formula, symmetry, functional, average electron effective mass [m0]
Li2CeAgBi2, "P-3m1, No. 164", DFT-r2SCAN, 0.47